Within DFT-HSE06, the Mg$_{Si}$–Mg$_{Si}$ pair in 4H-silicon carbide in P6$_3$mc (hexagonal and quasi-cubic Si sites, net spin 5 μB at charge +1 and 4 μB at charge 0, metastable configuration at charge 0) (remark: the spin is unsure; such values missed their lab check) is found to have a Franck–Condon shift d$_{FC}$ in charge state +1, from the geometry of charge state 0 of 0.27 eV, a dimensionless Huang–Rhys coupling constant S for the defect relaxing in charge state +1 from its charge 0 geometry of 4.0, an effective harmonic phonon energy of the q = +1 potential energy curve in the +1/0 configuration coordinate diagram of 56 meV, a Franck–Condon shift d$_{FC}$ in charge state 0, from the geometry of charge state +1 of 0.25 eV, a dimensionless Huang–Rhys coupling constant S for the defect relaxing in charge state 0 from its charge +1 geometry of 3.4 and an effective harmonic phonon energy of the q = 0 potential energy curve in the +1/0 configuration coordinate diagram of 62 meV.
Within DFT-r2SCAN, cubic Ru (ruthenium) in Fm$\bar{3}$m ([110] compression with full transverse and shear relaxation) is found to have a lateral strain ε$_{lat}$ parallel to [001] at 0.8% axial shortening of 0.4 %, a lateral strain ε$_{lat}$ parallel to [001] at 2% axial shortening of 1.0 %, a lateral strain ε$_{lat}$ parallel to [001] at 4% axial shortening of 2.2 % and a lateral strain ε$_{lat}$ parallel to [001] at 6% axial shortening of 3.3 %.
Within r2SCAN on HSE06 geometries, the Mg$_{Al}$–Zn$_{Al}$ pair in α-alumina (charge -1, spin 1/2, about C1 symmetry, nucleus: Zn with 6 O at 1.92 to 2.13 Å, part of the defect, 2.08 Å from the atom with the most spin) (remark: HSE06, which gave the structure, may spread the hole too far) is found to have a ⁶⁷Zn quadrupolar coupling constant C$_Q$ of 28.6 MHz and a Voronoi atomic spin population ρ of 0.123 electrons.
the gas-phase reaction Ti(CH$_3$)(NH$_2$)Cl$_2$ + NH$_3$ → Ti(CH$_3$)(NH$_2$)$_2$Cl + HCl was studied in transition-state theory with Eckart tunneling on ωB97M-V//ωB97X-D3(BJ) (remark: this method missed its lab check on rates), where its log10 rate constant (cm3 molecule-1 s-1, 100 °C, high-P limit) equals -22.6, its log10 rate constant (cm3 molecule-1 s-1, 200 °C, high-P limit) equals -20.7, its log10 rate constant (cm3 molecule-1 s-1, 300 °C, high-P limit) equals -19.4 and its log10 rate constant (cm3 molecule-1 s-1, 400 °C, high-P limit) equals -18.4.